First-principles data

Compound  Space group  System  lab value  Functional  Remark  Result
InLiNbRh  F-43m, no. 216  -  -  DFT (r2SCAN)  -  electron effective mass 0.32 electron masses
NaPN2  I-42d  on the lattice of CuPN2  -  DFT (r2SCAN)  without LO-TO splitting  highest zone-center phonon 1218 cm⁻¹
B4PAs2Sb  R3m  +1% biaxial strain in the (11-20) plane  -  GFN1-xTB (tight binding)  -  volume 13.8 Å³ per atom
Ag2Mg3Zn  Cmmm, no. 65  -  -  DFT (r2SCAN)  -  density 5.509 g/cm³; mean distance to the nearest neighbour 2.842 Å; lattice constant a 4.671 Å; lattice constant b 14.02 Å; lattice constant c 3.260 Å; mean distance from the Ag site to its 14 nearest neighbours 3.039 Å
CoNZn3  P4/mmm, no. 123  +1% uniaxial strain along [001]  -  DFT (PBEsol)  -  magnetic moment 0.12 μB per atom
Mo3Ta4W2  P-3m1, no. 164  -  -  DFT (LDA)  -  volume 16.0 Å³ per atom
MgSiO3  R32  -  MgSiO3 (enstatite (orthorhombic), Pbca): size of the birefringence 0.009; MgSiO3 (clinoenstatite, P21/c): refractive index 1.66 (at 589 nm)  DFT (PBEsol)  -  long-wavelength refractive index (mean over directions) 1.806; birefringence (extraordinary less ordinary index) 0.010
Pd5AuIn2  I4/mmm  -  -  WC  doubtful: it includes the strain energy of another functional's geometry  formation energy -0.43 eV per atom
AlVZn2  P4/mmm, no. 123  -  -  hybrid DFT (HSE06)  -  volume 13.9 Å³ per atom
NiPtSn2  P-3m1, no. 164  -  -  DFT (r2SCAN)  -  density of states within about 0.2 eV of the Fermi level 0.413 states/eV per atom; mean Fermi velocity 8.631 10⁵ m/s
As4NbP4Ta3  P1, no. 1  -  -  DFT (PBEsol)  -  bulk modulus 156 GPa
Cu3HfS4  P-43m, no. 215  -  -  DFT (PBEsol)  -  shear modulus (Hill average) 18.94 GPa; Young's modulus (Hill average) 48.61 GPa; elastic constant C11 85.53 GPa; elastic constant C12 13.26 GPa; elastic constant C44 11.92 GPa; Poisson's ratio (Hill average) 0.283
BrCl3CsOV  P1, no. 1  -  -  r2SCAN+D3(BJ)  -  calculated smallest direct gap 1.169 eV
N2O3Si3  Cmcm, no. 63  -  -  DFT (PBEsol)  -  volume 8.8 Å³ per atom
Mo2PSi  Pmn2_1, no. 31  -  -  DFT (r2SCAN)  -  formation energy -0.44 eV per atom
AlGaP2  P2/m, no. 10  -  -  DFT (PBEsol)  without LO-TO splitting  highest zone-center phonon 464 cm⁻¹